Formula; Case; Theory; Remark; Solute segregation energy with respect to the most stable solute site in bulk Ru (negative for attraction) [eV]
hcp Ru asymmetric 70° GB (10 -6 -4 1)/(8 -6 -2 -9) with interstitial F; site ranked 26 of 79 from the most stable by a learned potential, 0.99 solute atoms per nm²; RPBE; "not checked against measurements; it moved off that site as it relaxed"; -1.97